Simulation summary

At the DD-r2SCAN level, arsenic incorporated on the oxygen sublattice in m-hafnium dioxide (3-fold Hf-coordinated O site, mean distance 2.08 Å, total magnetic moment 0 μB for q = +1 and 1 μB for q = 0) (remark: it has rearranged away from the named sites; a lower electronic state was found; one charge is never the lowest (negative U); from an extrapolated curve; such barriers missed their lab check, and real ones can be far lower) shows a classical e⁻ capture barrier (CCD curve crossing, q_initial = +1) of 0.14 eV.